DFT results

ullmannite-type PdSbS in P2₁3, geometry optimized at the r²SCAN level / PBEsol + Boltzmann transport with a constant relaxation time (remark: the same calculation in r2SCAN missed its lab check on Hall coefficients for a constant mean free path; the mean Hall coefficient's sign depends on the scattering that is assumed) / ordinary weak-field Hall coefficient at 295 K (negative if electron-like) -9.46 ×10⁻¹⁰ m³/C
reaction MoH2Cp2* + H* → MoHCp2* + H2* on Si-terminated hexagonal MoSi2(10-11) / harmonic transition-state theory on RPBE//rev-vdW-DF2 / log10 of the forward rate constant in s⁻¹ (200 °C, per site at unit coverages) 3.3 / log10 of the forward rate constant in s⁻¹ (300 °C, per site at unit coverages) 4.9 / log10 of the forward rate constant in s⁻¹ (400 °C, per site at unit coverages) 6.1